First-principles data

Calculations on SnZn2La8 (space group C2/m, #12) with r2SCAN yield a minimum La–Zn interatomic distance of 2.96 Å and a minimum La–Sn interatomic distance of 3.41 Å.

With r2SCAN, we obtain for Pt4La3As4 (space group Immm, #71) a minimum Pt–As interatomic distance of 2.44 Å and a minimum La–Pt interatomic distance of 3.20 Å.

With r2SCAN, we obtain for Sc4Sb3Se (space group Cmmm, #65) a minimum Sc–Se interatomic distance of 2.85 Å and a minimum Sc–Sb interatomic distance of 2.89 Å.

Calculations on Ag3NaCl6 (space group Cmmm, #65) with r2SCAN+rVV10 yield a minimum Ag–Cl interatomic distance of 2.38 Å and a minimum Na–Cl interatomic distance of 2.91 Å.